Calculated properties

melt-quenched amorphous Ge33.33O66.67, substitutional Zn impurity at the Ge site, mean over sites
functional: HSE06 hybrid DFT
remark: this method missed its lab check; a learned potential made the glass
-1 → -2 charge transition level above the valence band top, atoms fixed in the relaxed structure of charge state -1: 4.74 eV
E_CBM − ε_vert(-1→-2): 0.49 eV
-2 → -1 charge transition level above the valence band top, atoms fixed in the relaxed structure of charge state -2: 1.75 eV
E_CBM − ε_vert(-2→-1): 3.46 eV